Simulation summary

Hf2SiAs3 (P-4m2)
functional: r2SCAN
remark: doubtful
product of resistivity and electron mean free path along the c direction: 72.10 10⁻¹⁶ Ω m²

hexagonal TiAg5 (P-62m), in the ScAg5 lattice
functional: r2SCAN
product of resistivity and electron mean free path along the c direction: 11.56 10⁻¹⁶ Ω m²

rhombohedral Ca2Mg3Zn (R-3m)
functional: PBEsol
product of resistivity and electron mean free path along the c direction: 11.25 10⁻¹⁶ Ω m²

La2Rh3Pt (R-3m)
functional: r2SCAN
product of resistivity and electron mean free path along the c direction: 15.24 10⁻¹⁶ Ω m²

Au2AgSn2 (P3m1)
functional: r2SCAN
product of resistivity and electron mean free path along the c direction: 15.93 10⁻¹⁶ Ω m²

tetragonal In3Ge (I4/mmm), in the In3Sn lattice
functional: PBEsol
product of resistivity and electron mean free path along the c direction: 7.270 10⁻¹⁶ Ω m²

tetragonal ZrWGeSi3 (P4mm), in the TaWGeSi3 lattice
functional: r2SCAN
product of resistivity and electron mean free path along the c direction: 22.03 10⁻¹⁶ Ω m²

trigonal LaSn2Ge2 (P-3m1)
functional: PBEsol
product of resistivity and electron mean free path along the c direction: 18.70 10⁻¹⁶ Ω m²